AlBAs2 (space group R3m)
functional: GGA-PBE
calculated smallest direct gap: 0.442 eV